ordered MgHf0.5Ti0.5PN [P-1] by MACE-MPA-0 (machine-learned potential) => formation energy referenced to the P-1 phases of Mg2HfTiN4 and Mg2HfTiP4 418.0 meV/atom